Simulation summary

monoclinic SrGa₂UBr₈ (P2/m, No. 10); r²SCAN+U; net moment 0.17 μB/atom